formula, case, method, remark, result
RuAl(110)/FE-Hf₀.₅Zr₀.₅O₂(001) (Pca2_1)/RuAl(110) junction at zero bias (short circuit), "8 cation planes in the ordered alloy film, lattice mismatch taken up by straining the CsCl-type RuAl, sharp-interface monodomain model, polarization relative to the cubic fluorite parent", spin-polarized r²SCAN+rVV10 on geometries relaxed without spin, the same calculation in r2SCAN+rVV10 missed its lab check; includes any change in the interface's bonding, switching-induced shift of the electron injection barrier (P away from minus toward the electrode) 0.12 eV
short-circuited Pd(001)/KNbO₃(001)/Pd(001) capacitor with a tetragonal P4mm film, "17 cation planes thick, ending in NbO2, fcc Pd strained to fit the film, abrupt single-domain model", RPBE on r²SCAN+rVV10 geometries, "the same calculation in r2SCAN+rVV10 missed its lab check; sensitive to the k-mesh; carriers spilled into the film in r2SCAN+rVV10, so barriers and fields reflect a pinned band edge, not the interface; includes any change in the interface's bonding", switching-induced shift of the electron injection barrier (P away from minus toward the electrode) 0.35 eV
shorted metal-ferroelectric-metal structure of Pca2_1 ZrO₂(001) with W(110) as top and bottom electrodes, "8-cation-plane slab, tungsten in the bcc structure strained in plane to fit the ferroelectric, abrupt interfaces, no domain walls, polarization taken relative to the cubic CaF2-type phase", PBEsol on r²SCAN+rVV10 geometries, the same calculation in r2SCAN+rVV10 missed its lab check; includes any change in the interface's bonding, switching-induced shift of the electron injection barrier (P away from minus toward the electrode) -0.11 eV
TaN(110)/FE-Hf₀.₅Zr₀.₅O₂(001) (Pca2_1)/TaN(110) junction at zero bias (short circuit), "8-cation-layer ordered-alloy film, NaCl-type TaN coherently strained to it, single domain, atomically abrupt interfaces, cubic fluorite as the polarization reference", r²SCAN+rVV10, this method missed its lab check; includes any change in the interface's bonding, switching-induced shift of the electron injection barrier (P away from minus toward the electrode) 0.67 eV; ferroelectric modulation of the electron barrier height after scaling to a thick film (polarisation away from minus towards the electrode) 0.81 eV; effective screening length λ_eff 0.066 Å
wurtzite Al₀.₇₅Sc₀.₂₅N(0001) capacitor with short-circuited Mo(110) electrodes, "8 cation layers, cation-ordered alloy with the minority species in zigzag chains, body-centered cubic Mo strained into lattice match with the film, sharp-interface monodomain model", r²SCAN+rVV10, this method missed its lab check; the electrode is strained by up to 6.3%; includes any change in the interface's bonding, switching-induced shift of the electron injection barrier (P away from minus toward the electrode) -0.81 eV; ferroelectric modulation of the electron barrier height after scaling to a thick film (polarisation away from minus towards the electrode) -0.77 eV; effective screening length λ_eff -0.029 Å
shorted metal-ferroelectric-metal structure of Pca2_1 Hf₀.₅Zr₀.₅O₂(001) with Mo(110) as top and bottom electrodes, "8 cation planes thick, ordered alloy, bcc Mo strained to fit the film, abrupt single-domain model, polarization counted from cubic fluorite, with 1/2 F added for each outermost cation at its top interface, at the bottom electrode", PBEsol with a finer k-mesh on r²SCAN+rVV10 geometries, the same calculation in r2SCAN+rVV10 missed its lab check; includes any change in the interface's bonding, switching-induced shift of the electron injection barrier (P away from minus toward the electrode) 0.13 eV
wurtzite Al₀.₆₇Sc₀.₃₃N(0001) capacitor with short-circuited Pt(111) electrodes, "8 cation planes thick, ordered alloy with zigzag chains of the rarer cation, fcc Pt strained to fit the film, abrupt single-domain model, with 1/3 N removed and 1/3 O added for each outermost cation at its top interface, at the top electrode", RPBE on r²SCAN+rVV10 geometries, the same calculation in r2SCAN+rVV10 missed its lab check; includes any change in the interface's bonding, switching-induced shift of the electron injection barrier (P away from minus toward the electrode) 0.51 eV
a shorted capacitor of wurtzite AlN (0001) between Ni(111) electrodes, "8 cation planes thick, fcc Ni strained to fit the film, abrupt single-domain model", LDA on r²SCAN+rVV10 geometries, the same calculation in r2SCAN+rVV10 missed its lab check; includes any change in the interface's bonding, switching-induced shift of the electron injection barrier (P away from minus toward the electrode) -0.20 eV
"MFM capacitor at V = 0 (film: Pca21 Hf₀.₅Zr₀.₅O₂ (001), both electrodes: TiN (111) with Ti termination)", "8 cation planes thick, ordered alloy, rock-salt TiN strained to fit the film, abrupt single-domain model, polarization counted from cubic fluorite, with Ti in place of all the outermost cations at its top interface, at the bottom electrode", LDA on r²SCAN+rVV10 geometries, the same calculation in r2SCAN+rVV10 missed its lab check; sensitive to spin; includes any change in the interface's bonding, switching-induced shift of the electron injection barrier (P away from minus toward the electrode) 0.36 eV
a shorted capacitor of wurtzite AlN (0001) between Ta-ended TaC(111) electrodes, "8 cation planes thick, rock-salt TaC strained to fit the film, abrupt single-domain model", PBEsol on r²SCAN+rVV10 geometries, the same calculation in r2SCAN+rVV10 missed its lab check; includes any change in the interface's bonding, switching-induced shift of the electron injection barrier (P away from minus toward the electrode) 0.79 eV
wurtzite-structured Al₀.₆₇Sc₀.₃₃N(0001) thin film with ruthenium (0001) top and bottom electrodes shorted together, "6 cation planes across the film, ordered cation sublattice with zigzag chains of the minority species, film's in-plane lattice imposed on hcp Ru, abrupt interfaces and a single domain assumed", RPBE on r²SCAN+rVV10 geometries, the same calculation in r2SCAN+rVV10 missed its lab check; the film is so thin that its interfaces distort its middle; includes any change in the interface's bonding, switching-induced shift of the electron injection barrier (P away from minus toward the electrode) -0.48 eV
shorted metal-ferroelectric-metal structure of Pca2_1 Hf₀.₅Zr₀.₅O₂(111) with Ru(0001) as top and bottom electrodes, "6 cation planes thick, ordered alloy, at -1% biaxial strain, hcp Ru strained to fit the film, abrupt single-domain model, polarization counted from cubic fluorite", PBEsol with a finer k-mesh on r²SCAN+rVV10 geometries, the same calculation in r2SCAN+rVV10 missed its lab check; includes any change in the interface's bonding, switching-induced shift of the electron injection barrier (P away from minus toward the electrode) -0.20 eV
shorted metal-ferroelectric-metal structure of Pca2_1 Hf₀.₅Zr₀.₅O₂(001) with Hf(0001) as top and bottom electrodes, "thickness: 8 cation planes, alloy: ordered, electrodes: hcp Hf strained to the film, model: abrupt single-domain, P reference: cubic fluorite", RPBE on r²SCAN+rVV10 geometries, the same calculation in r2SCAN+rVV10 missed its lab check; the electrode is strained by up to 5.1%; includes any change in the interface's bonding, switching-induced shift of the electron injection barrier (P away from minus toward the electrode) -0.38 eV
wurtzite ZnO(0001) capacitor with short-circuited Rh(111) electrodes, "monodomain ferroelectric 8 cation layers thick, fcc Rh constrained to its in-plane lattice, abrupt interfaces", RPBE on r²SCAN+rVV10 geometries, "the same calculation in r2SCAN+rVV10 missed its lab check; carriers spilled into the film in r2SCAN+rVV10, so barriers and fields reflect a pinned band edge, not the interface; includes any change in the interface's bonding", switching-induced shift of the electron injection barrier (P away from minus toward the electrode) -0.67 eV
short-circuited SrRuO₃(001)/wurtzite AlN(0001)/SrRuO₃(001) capacitor with RuO₂-terminated electrodes, "8 cation planes thick, cubic perovskite SrRuO3 strained to fit the film, single domain", PBEsol on r²SCAN+rVV10 geometries, the same calculation in r2SCAN+rVV10 missed its lab check; an electrode reconstructed; an interface reacted; sensitive to spin; includes any change in the interface's bonding, switching-induced shift of the electron injection barrier (P away from minus toward the electrode) 0.75 eV
"shorted PbTiO₃ FeCAP (P4mm phase, (001) orientation) with SrO-terminated SrRuO₃(001) on both sides", "17-cation-layer film, TiO₂ termination, biaxial epitaxial strain of -3%, SrRuO₃ (cubic perovskite) strained to the film lattice, abrupt monodomain model", RPBE on r²SCAN+rVV10 geometries, "the same calculation in r2SCAN+rVV10 missed its lab check; sensitive to spin; carriers spilled into the film in r2SCAN+rVV10, so barriers and fields reflect a pinned band edge, not the interface; includes any change in the interface's bonding", switching-induced shift of the electron injection barrier (P away from minus toward the electrode) 2.45 eV